Simulation summary

r²SCAN predicts that Mg4Sc3Ag [Im-3m, No. 229] (remark: doubtful: the cell and its end members may not have kept one structure) has an energy of mixing from MgSc and MgAg in the Pm-3m structure of 62.73 meV/atom.